Q: What does PBEsol on r2SCAN geometries give for In substituting for N in tetragonal dititanium nitride (#136) (remark: not checked against measurements)?
A: The solution energy (against bulk In and N2) is 10.35 eV.

Task: estimate the optB86b-vdW on r2SCAN geometries result for Sb substituting for Ta in hexagonal Ta5N6 (#193) (the lowest of the inequivalent sites) (remark: not checked against measurements).
Answer: solution energy (against bulk Sb and bulk Ta) 5.76 eV

Q: What does PBEsol on r2SCAN geometries give for Mo interstitial in a-Y2Si2O7 (charge +4, Fermi level at mid-gap, mean over cells' lowest sites) (remark: not checked against measurements; a learned potential made the glass)?
A: The solution energy (against bulk Mo) is 3.58 eV and the solution energy (against a free Mo atom) is -3.54 eV.

Q: What does optB86b-vdW on r2SCAN geometries give for the Ir interstitial in hexagonal tantalum nitride (#189) (remark: not checked against measurements; may not be converged with the cell's size)?
A: The solution energy (against bulk Ir) is 7.64 eV.

Q: What does PBEsol on r2SCAN geometries give for an interstitial W in p-OSG (SiCOH), CH3/Si = 2/3 (charge +1, Fermi level at mid-gap, mean over cells' lowest sites) (remark: not checked against measurements; the glass is a bond-switching model)?
A: The solution energy (against bulk W) is 6.03 eV and the solution energy (against a free W atom) is -3.12 eV.

Task: estimate the optB86b-vdW on r2SCAN geometries result for Pt substituting for Ir in orthorhombic iridium monosilicide (#62) (rich limits set by the pure elements or spontaneous vacancies, ignoring other compounds) (remark: not checked against measurements).
Answer: solution energy (Ir-rich, Pt from bulk Pt) -0.31 eV and solution energy (Si-rich, Pt from bulk Pt) -1.61 eV

Q: What does optB86b-vdW on r2SCAN geometries give for Ni substituting for vanadium in hexagonal vanadium nitride (#187) (remark: not checked against measurements)?
A: The solution energy (against bulk Ni and bulk V) is 3.94 eV.

Task: estimate the r2SCAN+rVV10 on r2SCAN geometries result for a single Sc impurity in hydrogenated a-SiC with 42% H (charge +3, Fermi level at mid-gap, mean over cells' lowest sites) (remark: not checked against measurements; the glass is a bond-switching model; charge or spin leaves the guest in some cells; the glass settled further in some cells).
Answer: solution energy (against bulk Sc) 4.10 eV and solution energy (against a free Sc atom) -0.10 eV

Q: What does PBEsol on r2SCAN geometries give for Mo substituting for Os in cubic OsAl (#221) (remark: not checked against measurements)?
A: The solution energy (against bulk Mo and bulk Os) is 0.81 eV.

Task: estimate the RPBE on r2SCAN geometries result for Mn on C's site in ZrC (Fm-3m) (remark: not checked against measurements).
Answer: solution energy (against bulk Mn and diamond) 5.57 eV

Q: What does RPBE on r2SCAN geometries give for the vanadium interstitial in hexagonal Ti2AlN (#194) (remark: not checked against measurements)?
A: The solution energy (against bulk V) is 3.10 eV.

Task: estimate the r2SCAN result for Rh on Os's site in Os (P63/mmc) (remark: not checked against measurements).
Answer: solution energy (against bulk Rh) 0.14 eV

Task: estimate the r2SCAN result for Sb substituting for Al in tetragonal TiAlN2 (#141) (an ordered alloy) (remark: not checked against measurements).
Answer: solution energy (against bulk Sb and bulk Al) 7.67 eV

Q: What does PBEsol on r2SCAN geometries give for Mn substituting for N in trigonal divanadium nitride (#162) (the lowest of the inequivalent sites) (remark: not checked against measurements)?
A: The solution energy (against bulk Mn and N2) is 5.99 eV.

Task: estimate the optB86b-vdW on r2SCAN geometries result for Mg substituting for Ru in cubic RuTi (#221) (remark: not checked against measurements).
Answer: solution energy (against bulk Mg and bulk Ru) 2.20 eV

Task: estimate the RPBE on r2SCAN geometries result for Ir on Ni's site in Ni3Si (Pm-3m) (rich limits set by the pure elements or spontaneous vacancies, ignoring other compounds) (remark: not checked against measurements).
Answer: solution energy (Ni-rich, Ir from bulk Ir) 0.33 eV and solution energy (Si-rich, Ir from bulk Ir) -0.24 eV